DFT results

r²SCAN gives the (100) surface of Au9Sn (C2/m) (18.6 Å film) an E_vac − EF of 5.07 eV.
PBEsol gives the (001) surface of BaIn (Cmcm) (5.5 Å film) an E_vac − EF of 2.46 eV.
r2SCAN+D3(BJ) predicts that a neutral Ga-on-Se antisite (site 3 of 4) in a sheet of In7GaSe8 (32-atom cell) (remark: doubtful) has an E_vac − EF of 5.36 eV.
PBEsol gives a thin (110)-oriented layer of CaLaCuGa (roughly 10 angstroms thick) an E_vac − EF of 3.05 eV.
HSE06 gives a (10-10) slab of hexagonal ScPd6Sn2 (P-62m, No. 189) (film thickness 19.4 Å) an E_vac − EF of 4.67 eV.
BEEF-vdW gives a (110) slab of monoclinic Zr2VN2 (C2/m, No. 12) (film thickness 16.4 Å) an E_vac − EF of 3.11 eV.
r2SCAN+rVV10 gives the (100) surface of Cs2CuMnCl6 (I4/mmm) (14.4 Å film) an E_vac − EF of 5.83 eV.
PBEsol gives a (110) slab of cubic VMo3 (Fm-3m, No. 225) (film thickness 8.7 Å) an E_vac − EF of 4.69 eV.
PBEsol gives a (110) slab of cubic Ta2MnFe (Fm-3m, No. 225) (film thickness 4.3 Å) an E_vac − EF of 4.50 eV.
PBEsol predicts that a thin (100)-oriented layer of AuIn3 (roughly 10 Å in thickness, outermost In sites occupied by Cu) (remark: doubtful: the cells may differ in a second way, such as a distortion that only some of them made, so their differences needn't come from the stated change) has an E_vac − EF of 4.39 eV.
LDA predicts that the (010) surface of Ir7Rh3 (C2/m) (3.8 Å film) has an E_vac − EF of 5.42 eV.
HISS predicts that a (100) slab of tetragonal ScPd7Ga2 (I4/mmm, No. 139) (film thickness 6.0 Å) has an E_vac − EF of 4.44 eV.